Computed values

| Crystal | Symmetry | Method | Bulk modulus [GPa] | observed |
|---|---|---|---|---|
| Y<sub>4</sub>O<sub>4</sub>TeF<sub>2</sub> | I4/mmm, tetragonal | DFT-r2SCAN | 106 | - |
| V<sub>2</sub>O<sub>5</sub> | P-3m1, trigonal | DFT-r2SCAN | 37 | V2O5 (Pmmn): bulk modulus = 50 GPa |
| Ba<sub>2</sub>Y<sub>8</sub>Fe<sub>13</sub> | P-3m1, trigonal | DFT-r2SCAN | 31 | - |
| NaSiO(OH)<sub>3</sub> | P6<sub>3</sub>, hexagonal | r2SCAN+rVV10 | 52 | - |
| Ni31MnO32 | Pmmm | r2SCAN+U | 211 | - |
| Y<sub>2</sub>CoHfO<sub>6</sub> | P2<sub>1</sub>/c, monoclinic | r2SCAN+U+rVV10 | 171 | - |
| Mn4SiSb2 | I4/mcm | DFT-r2SCAN | 50 | - |
| Y<sub>2</sub>Be<sub>2</sub>MnSi<sub>2</sub>O<sub>10</sub> | P2<sub>1</sub>/c, monoclinic | r2SCAN+U | 156 | - |
| BO | R-3m, rhombohedral | r2SCAN+D4 | 46 | - |
| LiLa<sub>2</sub>CoO<sub>6</sub> | R-3, rhombohedral | DFT-r2SCAN | 133 | - |
| α-ThSi2-type LaGe<sub>2</sub> | - | DFT-r2SCAN | 69 | - |
| LaNi<sub>2</sub>Pt<sub>3</sub> | P6/mmm, hexagonal | DFT-r2SCAN | 171 | - |
| Zr(TeO<sub>3</sub>)<sub>2</sub> | P2<sub>1</sub>, monoclinic | DFT-r2SCAN | 28 | - |
| Rb<sub>3</sub>NaRuBr<sub>6</sub> | R-3c, rhombohedral | r2SCAN+rVV10 | 20 | - |
| wurtzite BeO | - | r2SCAN+U | 225 | bulk modulus = 224.4 GPa (hexagonal, from single-crystal elastic constants) |
| CsBa<sub>6</sub>HfRu<sub>4</sub>O<sub>18</sub> | R3m, rhombohedral | r2SCAN+rVV10 | 73 | - |
| BaSr<sub>2</sub>La<sub>3</sub>Te<sub>6</sub> | P4/mmm, tetragonal | r2SCAN+rVV10 | 47 | - |
| FeTa2N3 | P63/mmc | DFT-r2SCAN | 309 | - |
| SiAs2 | Pnma | DFT-r2SCAN | 22 | - |
| ZnSnP2 | Pmc21 | DFT-r2SCAN | 74 | ZnSnP2 (chalcopyrite, I-42d): bulk modulus = 69.4 GPa (298 K) |
| ZrTaSi | I4/mmm, tetragonal | DFT-r2SCAN | 162 | - |
| Na<sub>3</sub>Ga<sub>3</sub>W<sub>2</sub>O<sub>12</sub> | Ia-3d, cubic | DFT-r2SCAN | 108 | - |
| CaTaAsO<sub>6</sub> | Pna2<sub>1</sub>, orthorhombic | DFT-r2SCAN | 155 | - |
| FeCo<sub>2</sub> | P4/mmm, tetragonal | DFT-r2SCAN | 200 | - |